Computed values

formula	symmetry	theory	result
uranium zinc arsenide (UZnAs₂)	#129	r2SCAN	density 9.25 g/cm^3; E_hull (compound itself excluded from the hull) 155 meV atom⁻¹; energy of cohesion 3.73 eV per atom; N(EF) 0.50 per eV per atom
tetragonal HgCdTe₂(001) [zincblende (100)] on a monoclinic Y₂GeO₅(101̄) substrate	-	r²SCAN+rVV10 with HSE06 band edges	valence band offset of the film with respect to the substrate 2.43 eV; conduction band offset of the film with respect to the substrate -3.00 eV
tetragonal GdVO₄(100) on tetragonal YPO₄(100)	-	r²SCAN+rVV10	ideal work of separation (W_sep) 1.70 J/m^2; closest atomic contact across the interface 2.27 Å; dipole potential step across the interface 0.00236 eV
W(110) (Im3̄m) on orthorhombic Bi₂MoO₆(100)	-	r²SCAN+rVV10	closest atomic contact across the interface 2.02 Å; dipole potential step across the interface 0.0996 eV